According to rev-vdW-DF2, SiH3SiH2 adsorbed on the Cp-precovered, Co/Si-terminated CoSi(100) surface (1.9 Cp/nm²) (A = 1.56 nm²) has a net atoms-in-molecules (AIM) charge of the adsorbate of -0.02 e, a ΔΦ_ads of 0.09 eV and an upper end of the adsorbate's harmonic vibrational spectrum of 2075 cm^-1.
According to rev-vdW-DF2, atomic H adsorbed on Si-terminated tetragonal MoSi2(112) precovered with 2.4 (CH3)3CN per nm² (1.65 nm² cell) has a net atoms-in-molecules (AIM) charge of the adsorbate of -0.64 e, a ΔΦ_ads of 0.02 eV and an upper end of the adsorbate's harmonic vibrational spectrum of 1962 cm^-1.
According to r2SCAN+rVV10, CoCp2 adsorbed on fluorinated rutile SnO2(110), with 4.7 terminal F and 4.7 bridging F per nm² (undissociated, 0.78 molecules/nm²) (remark: a self-trapped state could be lower; the gap nearly closes, so it's sensitive to the cell and method) has a net QTAIM charge of the adsorbate of 0.97 e, an E_vac(after adsorption) − E_vac(before adsorption) of -3.81 eV and an adsorbate spin magnetic moment from Hirshfeld partitioning (absolute value) of 0.00 μ_B.
At the r2SCAN+rVV10 level, CO2 on a Ge(100)-(2×1) slab whose dimers each hold one OH and one H, with all OH on the same side of the row (undissociated, 0.78 molecules/nm²) shows a net QTAIM charge of the adsorbate of -0.03 e and an E_vac(after adsorption) − E_vac(before adsorption) of 0.11 eV.
At the r2SCAN+rVV10 level, SiHMe3 adsorbed on bare β-Si3N4(0001) (undissociated, 0.67 molecules/nm²) (remark: the surface is metastable, as it has a lower form; at best metastable, as a reacted form is lower in r2SCAN+rVV10) shows a net QTAIM charge of the adsorbate of 0.04 e and an E_vac(after adsorption) − E_vac(before adsorption) of -0.92 eV.
According to rev-vdW-DF2, cyclo[CCHCHCHCH] adsorbed on Al-terminated NiAl(100) has a net atoms-in-molecules (AIM) charge of the adsorbate of -1.55 e, an adsorption-induced work function change at a coverage of one adsorbate per 1.0 nm² of -0.32 eV and an upper end of the adsorbate's harmonic vibrational spectrum of 3122 cm^-1.
According to rev-vdW-DF2, NH2NH on CO/Ru(0001) at a precoverage of 9.8 CO/nm² (A = 1.02 nm²) has a net atoms-in-molecules (AIM) charge of the adsorbate of -0.09 e, a ΔΦ_ads of -0.51 eV and an upper end of the adsorbate's harmonic vibrational spectrum of 3304 cm^-1.
At the rev-vdW-DF2 level, Rh(EtCp)(chd) adsorbed on Rh(211) precovered with 1.1 (EtCp) per nm² (1.78 nm² cell, chd: 1,3-cyclohexadiene) (remark: an adsorbate's ring lies on the surface, and has nearly left its metal) shows a net atoms-in-molecules (AIM) charge of the adsorbate of -0.30 e, a ΔΦ_ads of -0.46 eV and an upper end of the adsorbate's harmonic vibrational spectrum of 3136 cm^-1.